According to r²SCAN, Ca<sub>3</sub>Ga (Fm-3m) (under an applied pressure of 2 GPa) has a cell parameter a of 7.677 Å, a theoretical density of 2.789 g cm⁻³, a mean NN distance of 3.324 Å, a minimum distance from Ca to its nearest neighbors of 3.324 Å, a first-shell Ca bond distance (max.) of 3.324 Å and a ΔV/V of -6.680 %.